Calculated properties

With r2SCAN, we obtain for ZnHgSe2 [P3m1] (P3m1 atomic arrangement with 38% mixed pairs) an enthalpy of formation of -0.51 eV per atom. Calculations on HfTiSi2 [Cmmm] with WC (remark: doubtful) yield a density of states within about 0.2 eV of the Fermi energy of 0.464 states/eV per atom. Calculations on VZrHf2N4 [Cmmm] with PET-OMat-S (machine-learned potential) yield an enthalpy of formation of -1.59 eV per atom. Calculations on ScCuO2 [P4/mmm] (at a pressure of 12 GPa) with PBE yield a density of states within about 0.2 eV of the Fermi energy of 0.291 states/eV per atom and a mean Fermi velocity ⟨v_F⟩ of 5.411 10⁵ m/s. With PBEsol, we obtain for Zr4SiO10 [R-3m] an electron effective mass m* of 2.20 m_e. With r2SCAN, we obtain for In4Al2B2Sb3As5 [Amm2] (+3.38% shear strain between [100] and [010]) an average distance from each atom to its closest neighbor of 2.381 Å, a minimum distance from Al to its nearest neighbors of 2.449 Å and a distance from aluminum to the furthest atom in its first coordination sphere of 2.619 Å. Calculations on AlScGaInO6 [Cm] (+2.4% (001) biaxial strain, out-of-plane dimension fixed) with BLYP yield an electron effective mass m* of 0.33 m_e. Calculations on Mg3CdO4 [Pm-3m] (+1% biaxial strain in the (001) plane) with PET-OMAD-S (machine-learned potential) yield a strain energy of 1.691 meV atom⁻¹ and a ⟨σ_∥⟩ (tension positive) of 2.511 GPa.